DFT results

Task: estimate the r2SCAN+rVV10 result for monoclinic (P21/c) Hf0.5Zr0.5O2 with La on 12.5% of the cation sites and Mo on 6.25% of the cation sites (stress-free, one quasi-random Hf13Zr13La4Mo2O64 cell) (remark: the monoclinic phase is strongly distorted).
Answer: Born effective charge Z* of La (average) 4.31 e, Born effective charge Z* of Hf (average) 5.29 e, Born effective charge Z* of Zr (average) 5.34 e, Born effective charge Z* of Mo (average) 6.91 e and Born effective charge Z* of O (average) -2.65 e